single W atom adsorbed on the Ru(0001) surface at 1/4 ML C coverage | RPBE (remark: the same calculation in r2SCAN+rVV10 missed its lab check on metal adatoms; the adatom is metastable, as it's lower once it enters or rearranges the surface; the added element's arrangement is assumed) | energy change on adsorbing an isolated atom on the surface (negative if bound): -6.366 eV